First-principles data

formula & symmetry & case & functional & remark & work function [eV] \\
\hline
CCs$_2$GeS & #187 & (11$\bar{2}$0) surface plane, 3.6 Å thick layer & DFT-PBEsol & doubtful: the cells may differ in a second way, such as a distortion that only some of them made, so their differences needn't come from the stated change & 3.63 \\